DFT results

r²SCAN+rVV10 run on AlGa2BP4 (space group P3m1, no. 156), Se-on-P substitution (next to 1 Al and 3 Ga), 1 out of 16 finished: energy of substitution = 0.77 eV
PET-OMat-S (machine-learned potential) run on Ni3PdGeSi (space group P3m1, no. 156) finished: atomic volume = 12.3 A^3/atom
HSE06 run on SnPb4S3Se2(010) surface (space group Imm2, no. 44), 11.9-Å-thick slab finished: electron affinity (EA) = 3.01 eV
PBEsol run on SnAuAgSrSe4 (space group C2, no. 5) finished: atomic volume = 26.5 A^3/atom
PET-OMat-S (machine-learned potential) run on HfTaFe2Ga10 intermetallic (space group I4/mmm, no. 139) finished: ΔHf = -0.21 eV atom⁻¹
r²SCAN run on TiMnRuAl (space group F-43m), Mo substituting for Mn, 1 in 8 (remark: doubtful) finished: total magnetization of the cell = 22.56 Bohr magnetons
HISS run on Rb3Na2AuSb2 (rubidium sodium gold antimonide) (space group R-3m, no. 166), (10-10) surface plane, 8.3-Å-thick slab finished: computed band gap Eg = 0.00 eV
HSE06 run on RbHg2F5 (rubidium mercury fluoride) (space group Immm, no. 71), neutral Rb vacancy, 32 atoms per supercell, pure elements as reference (remark: doubtful: it includes the strain energy of another functional's geometry) finished: formation energy E_f = 6.36 eV
r²SCAN run on Cd3SSeTe(10-10) surface (space group P63mc, no. 186), 3.8-Å-thick slab finished: ionization potential = 5.44 eV
PET-OMAD-S (machine-learned potential) run on Cd2Pb4Se5Te(10-10) surface (space group P-3m1, no. 164), 7.4-Å-thick slab finished: γ_surf = 0.43 J m-2
vdW-DF-cx run on orthorhombic nickel germanide(010) surface (space group Pnma, no. 62), 5.1-Å-thick slab finished: DOS within ~0.4 eV of EF = 0.546 states/eV per atom
PBEsol run on V3Pd4 intermetallic (space group P6/mmm, no. 191), neutral interstitial O, 28-site supercell, μ_Pd at the Pd-rich limit finished: formation energy E_f = -1.88 eV